First-principles data

Task: estimate the DFT-PBE result for a (11-20)-oriented surface of ordered Mg0.2Hg0.8S in R3m (4.2 Å film).
Answer: electron affinity χ 4.25 eV

Task: estimate the DFT-r2SCAN result for ScTiBiAlO6 in R3.
Answer: DOS near E_F (about ±0.4 eV) 0.138 states/eV per atom, spin polarisation near the Fermi level 39.19 % and largest atomic spin magnetic moment 0.329 Bohr magnetons

Task: estimate the DFT-PBEsol result for a (11-20)-oriented surface of ordered Ga0.25Al0.75N in P3m1 (4.7 Å film).
Answer: ionization energy 5.47 eV

Task: estimate the revPBE result for ordered PdSi0.25Ge0.75 in R3 (remark: doubtful: the average over energy may be far from the value at the Fermi level itself, and can even change the other way).
Answer: DOS near E_F (about ±0.4 eV) 0.378 states/eV per atom

Task: estimate the DFT (LDA) result for MoVS2Se2 in P3m1.
Answer: DOS near E_F (about ±0.4 eV) 0.415 states/eV per atom and largest atomic spin magnetic moment 0.000 Bohr magnetons

Task: estimate the DFT-PBE result for a Ta-on-Sn substitution (TaSn) in MoSnS4 in P-6m2 (1 in 4) (remark: doubtful: it includes the strain energy of another functional's geometry).
Answer: ΔE_sub -2.59 eV

Task: estimate the DFT-PBE result for ordered Hf0.5Zr2.5N4 in R-3m (remark: doubtful: it includes the strain energy of another functional's geometry).
Answer: Hf3N4–Zr3N4 mixing energy (Fd-3m endmembers as reference) -3.221 meV per atom

Q: What does DFT-PBEsol give for a (11-20)-oriented surface of LuTe (lutetium monotelluride) in P6_3/mmc (10.0 Å film)?
A: The calculated energy band gap is 0.00 eV.

Q: What does PET-OMAD-S (machine-learned potential) give for Ta3V3B4 in P2/m?
A: The formation energy per atom is -0.70 eV per atom.

Q: What does GLLB-SC give for a (100) film of NaHS (sodium hydrosulfide) (about 11 Å thick (on the ordered crystal's own axes), with Ag for the outermost Na)?
A: The calculated lowest direct bandgap is 3.572 eV.

Q: What does DFT-PBE give for a neutral Ge vacancy (3-fold site) in SnSi4C3Ge2 in P3m1 (30-atom cell, from the pure elements)?
A: The E_form is -0.79 eV.

Q: What does DFT-r2SCAN give for the (010) surface of PdNiGe2 in Pmc21 (18.0 Å film)?
A: The DOS near E_F (about ±0.2 eV) is 0.393 states/eV per atom.